[hybrid DFT (HSE06)] intermetallic Ta4CoNi (space group Cccm) (remark: doubtful: it includes the strain energy of another functional's geometry): enthalpy of formation = -0.14 eV per atom
[DFT (PBEsol)] intermetallic Sc2PtGa (space group P4/mmm): N(E) within ~0.2 eV of EF = 0.475 states/eV per atom, ⟨vF⟩ = 4.798 10⁵ m/s, Poisson's ratio from the Hill-averaged bulk and shear moduli = 0.315, polycrystalline longitudinal sound velocity = 4.592 km/s, speed of sound (shear waves, polycrystal) = 2.388 km/s, Debye characteristic temperature from elastic data = 305.1 K
[hybrid DFT (HSE06)] intermetallic YbPt5 (space group Cm), -2% biaxial strain in the (001) plane: calculated VBM–CBM gap = 0.00 eV
[DFT (PBEsol)] RuNiCu (space group Imm2), +0.8% uniaxial strain along [010]: N(E) within ~0.2 eV of EF = 1.525 states/eV per atom, ⟨vF⟩ = 2.052 10⁵ m/s, elastic strain energy = 0.285 meV atom⁻¹, uniaxial tensile stress (negative in compression) = 0.908 GPa
[AM05] intermetallic TaRh2Co (space group Ama2) (remark: doubtful: it includes the strain energy of another functional's geometry): enthalpy of formation = -0.44 eV per atom
[hybrid DFT (HSE06)] Ni5Al3 (space group P3m1), no spin (remark: doubtful: it includes the strain energy of another functional's geometry): total energy minus that of the run with ferromagnetic starting moments = 213.1 meV per Ni atom
[PET-MAD-S 1.6 (machine-learned potential)] indium tin nitride In2SnN (space group P6_3/mmc) (remark: without LO-TO splitting): highest Γ-point phonon frequency = 250 cm⁻¹
[DFT (r2SCAN)] intermetallic Sr2Au3AlGa4 (space group P-4m2): N(E) within ~0.2 eV of EF = 0.396 states/eV per atom
[SevenNet-0 (machine-learned potential)] Fe5Co2Pd (space group I-4m2), +0.5% biaxial strain in the (001) plane (remark: doubtful: it relaxed to a cell whose proportions differ from the given one's by over 8%): elastic strain energy = 0.247 meV atom⁻¹, average in-plane stress (tensile positive) = 0.694 GPa
[DFT (r2SCAN)] ScWN3 (space group C2/m), on the lattice of YWN3: conduction-band effective mass = 0.46 m₀
[MS1] zinc titanium nitride (space group I-42d): enthalpy of formation = -0.85 eV per atom
[HSE06+D3] C24H18N6 (space group P-1): calculated VBM–CBM gap = 0.59 eV
[DFT (r2SCAN)] cesium potassium silver carbide CsK2Ag3C6 (space group C2/m), on the lattice of RbK2Ag3C6 (remark: doubtful): conduction-band effective mass = 0.50 m₀
[DFT (r2SCAN)] intermetallic PtCuAl6 (space group P4/mmm), at 3 GPa: average volume per atom = 14.6 Å^3/atom
[DFT-LDA] CrAg5 (space group C2/m) (remark: doubtful: it includes the strain energy of another functional's geometry): enthalpy of formation = 0.32 eV per atom
[DFT (PBEsol)] gold indium germanide Au6InGe (space group Cmmm): calculated VBM–CBM gap = 0.00 eV
[DFT (r2SCAN)] magnesium mercury zinc telluride MgHg2ZnTe4 (space group Pmm2): calculated VBM–CBM gap = 0.73 eV
[revTPSS] intermetallic YNiPb2 (space group Cmcm): N(E) within ~0.2 eV of EF = 0.494 states/eV per atom
[DFT (r2SCAN)] yttrium tantalum oxide Y4Ta2O11 (space group P-1): enthalpy of formation = -3.70 eV per atom
[LAK] TiSeSN3Cl2 (space group P-1) (remark: doubtful: it includes the strain energy of another functional's geometry): enthalpy of formation = -0.50 eV per atom
[HSE06+D3(BJ)] Ti2VSSe5 (space group P3m1), +1.5% shear strain between [11-20] and [1-100]: largest local magnetic moment (spin contribution) = 1.487 μ_B
[TPSS] AlGaSb2O8 (space group Cm) (remark: doubtful: it includes the strain energy of another functional's geometry): enthalpy of formation = -1.82 eV per atom
[DFT (r2SCAN)] hafnium zirconium nitride Hf4ZrN4 (space group I4/m): elastic constant C33 = 412.4 GPa, elastic constant C44 = 116.8 GPa, Poisson's ratio from the Hill-averaged bulk and shear moduli = 0.275, polycrystalline longitudinal sound velocity = 5.766 km/s, speed of sound (shear waves, polycrystal) = 3.214 km/s, Debye characteristic temperature from elastic data = 453.3 K
[DFT (r2SCAN)] hafnium zirconium molybdenum silicide HfZr3Mo2Si4 (space group Amm2), -1% biaxial strain in the (001) plane: average volume per atom = 16.8 Å^3/atom